Computed values

| Crystal | Symmetry | System | experiment | Method | Remark | Result |
|---|---|---|---|---|---|---|
| In4Sn3Pb | C222 | - | - | HSE06 hybrid DFT | - | volume 27.6 Å³/atom |
| B7P2As3Sb2 | R3m | +2.4% biaxial strain in the (11-20) plane | - | r2SCAN meta-GGA | - | calculated smallest direct gap 1.222 eV |
| rhombohedral Al₇P₂As₃Sb₂ | No. 160 | under biaxial strain of -1.5% in the (101̄0) plane | - | DFT (PBEsol) | doubtful: the gap is so narrow that the bands may be crossed or inverted | calculated smallest direct gap 0.424 eV |
| Pt2Au | I4/mmm | - | - | DFT (PBEsol) | - | density of states within about 0.2 eV of the Fermi level 1.255 states/eV per atom; mean Fermi velocity 3.661 10⁵ m/s |
| cubic Fe₂CoPb | No. 216 | - | - | r2SCAN meta-GGA | without LO-TO splitting | highest zone-center phonon frequency 216 cm-1 |
| cubic CaRhCu₄ | No. 216 | cell parameters taken from CaAgCu₄ | - | HISS+SOC | - | calculated band gap 0.00 eV |
| orthorhombic BeZnS₂ | No. 26 | - | - | DFT (PBEsol) | - | lowest optical phonon at the zone centre (negative if imaginary) 79.23 cm⁻¹; mean electronic relative permittivity 5.751; long-wavelength refractive index (mean over directions) 2.398 |
| orthorhombic TiW₃ | No. 71 | - | - | r2SCAN meta-GGA | - | density 15.71 g/cm³; mean distance to the nearest neighbour 2.713 Å; lattice constant a 3.158 Å; lattice constant b 4.448 Å; lattice constant c 9.021 Å; mean distance from the Ti site to its 8 nearest neighbours 2.763 Å |
| ScGa2AlN4 | Pmm2 | +3% uniaxial strain along [100], other dimensions held | - | r2SCAN meta-GGA | - | mean distance to the nearest neighbour 1.955 Å; shortest distance from Al to its first shell of neighbours 1.887 Å; longest distance from Al to its first shell of neighbours 1.958 Å |
| orthorhombic Mg₄Bi₂AsPO₁₂ | No. 38 | - | - | HSE06 hybrid DFT | doubtful: it includes the strain energy of another functional's geometry | energy of mixing from Mg2BiPO6 and Mg2BiAsO6 in the Cmcm structure 3.420 meV/atom |
| tetragonal Ba₂TaS₂Se₂ | No. 139 | - | - | PET-OMat-S (machine-learned potential) | - | formation energy -1.60 eV/atom |
| orthorhombic Mg₂VO₃ | No. 71 | - | - | PET-OMat-S (machine-learned potential) | - | shear modulus (Hill average) 108.0 GPa; Young's modulus (Hill average) 261.7 GPa; Poisson's ratio (Hill average) 0.212; longitudinal speed of sound in a polycrystal 8.543 km/s; transverse speed of sound in a polycrystal 5.164 km/s; elastic Debye temperature 786.6 K |
| tetragonal ordered Mg₀.₂₅Cd₀.₂₅Zn₀.₅S | No. 111 | under biaxial strain of -1% in the (001) plane | - | DFT-LDA | without LO-TO splitting | highest zone-center phonon frequency 380 cm-1 |
| AgHg2BSe4 | I-4 | +1.6% biaxial strain in the (001) plane, other dimensions held | - | optPBE-vdW | - | lowest optical phonon at the zone centre (negative if imaginary) 14.39 cm⁻¹ |
| tetragonal Ag₂MgSiTe₄ | No. 121 | - | - | r2SCAN meta-GGA | - | mean electron effective mass 0.15 m_e |
| tetragonal Ca₅Cd | No. 123 | - | - | DFT (PBEsol) | - | calculated band gap 0.00 eV |
| tetragonal BaMgAl | No. 139 | uniaxial [110] strain of +2% | - | HSE06 hybrid DFT | - | volume 32.4 Å³/atom |
| Au2AgZn | P4/mmm | at 6 GPa | - | HISS | - | density of states within about 0.2 eV of the Fermi level 0.226 states/eV per atom; mean Fermi velocity 12.79 10⁵ m/s |
| Al2CO | I-42d | -2% uniaxial strain along [100] | - | HSE06 hybrid DFT | - | calculated smallest direct gap 3.177 eV |
| triclinic Ga₃Sb₃Te₄Se₂ | No. 2 | - | - | r2SCAN meta-GGA | without LO-TO splitting | highest zone-center phonon frequency 143 cm-1 |
| monoclinic Ba₂BiNbO₆ | No. 12 | - | - | r2SCAN meta-GGA | - | lowest optical phonon at the zone centre (negative if imaginary) 41.06 cm⁻¹; mean electronic relative permittivity 5.468; long-wavelength refractive index (mean over directions) 2.338 |
| Zr2GaSb3 | P-4m2 | - | - | rVV10 | - | density of states within about 0.2 eV of the Fermi level 0.376 states/eV per atom |
| monoclinic CaOBr | No. 12 | - | - | PET-MAD-S 1.6 (machine-learned potential) | - | shear modulus (Hill average) 13.08 GPa; Young's modulus (Hill average) 32.73 GPa; Poisson's ratio (Hill average) 0.251; longitudinal speed of sound in a polycrystal 3.441 km/s; transverse speed of sound in a polycrystal 1.984 km/s; elastic Debye temperature 231.8 K |
| L12 titanium trialuminide | - | under biaxial strain of +0.5% in the (001) plane | unstrained TiAl3 (phase not stated): band gap 0 eV (metallic, no gap) | HSE06 hybrid DFT | - | calculated band gap 0.00 eV |
| hexagonal Zr₃Ti₃Sn₂Si | No. 189 | - | - | DFT (PBEsol) | - | elastic constant C33 162.3 GPa; elastic constant C44 91.84 GPa; Poisson's ratio (Hill average) 0.265; longitudinal speed of sound in a polycrystal 5.777 km/s; transverse speed of sound in a polycrystal 3.267 km/s; elastic Debye temperature 403.5 K |
| Na2Ga2O2SSe | Pm | +2% biaxial strain in the (001) plane, other dimensions held | - | HISS | - | calculated smallest direct gap 4.035 eV |
| monoclinic magnesium niobate (MgNb₂O₆) | No. 12 | - | - | r2SCAN meta-GGA | - | hole mass (harmonic mean over directions) 2.386 m_e; energy relative to the Pbcn structure 72.65 meV/atom |
| Ta3Cr | P4/mmm | - | - | r2SCAN meta-GGA | - | density 15.01 g/cm³; mean distance to the nearest neighbour 2.775 Å; lattice constant a 4.519 Å; lattice constant c 3.223 Å; mean distance from the Cr site to its 8 nearest neighbours 2.775 Å |
| Cu4MnSe4 | I-42m | at 4 GPa | - | PET-OMat-S (machine-learned potential) | - | lowest optical phonon at the zone centre (negative if imaginary) 56.56 cm⁻¹ |
| hexagonal VCuSe₂ | No. 186 | - | - | r2SCAN meta-GGA | - | formation energy -0.53 eV/atom |
| monoclinic AuSbO₄ | No. 15 | - | - | r2SCAN meta-GGA | doubtful | mean lattice thermal conductivity at 300 K 14.36 W/(m K); mean lattice thermal conductivity at 300 K with a single isotope of each element 14.39 W/(m K) |
| tetragonal YScO₂S | No. 99 | - | - | PET-OMat-S (machine-learned potential) | - | elastic constant C44 14.52 GPa; Poisson's ratio (Hill average) 0.340; longitudinal speed of sound in a polycrystal 6.149 km/s; transverse speed of sound in a polycrystal 3.025 km/s; elastic Debye temperature 391.1 K |